Calculated properties

At the PBEsol level, CsYZnSe3 in Cmcm, no. 63 shows a min. optical phonon freq. at Γ (imag. as negative) of 32.98 1/cm, a directionally averaged lattice thermal conductivity κL at 300 K of 1.201 W/(m K) and an isotopically pure lattice thermal conductivity κ_pure at 300 K, averaged over x, y and z of 1.212 W/(m K).